Simulation summary

| Compound | Space group | Method | Theoretical density [g/cm^3] | Energy above the lowest-energy combination of other phases [meV/atom] | Cohesive energy of the solid [eV atom⁻¹] | N(E_F) [per eV per atom] |
|---|---|---|---|---|---|---|
| Mo2AlC (molybdenum aluminum carbide) | P-6m2, #187 | r2SCAN | 7.32 | 156 | 5.70 | 0.62 |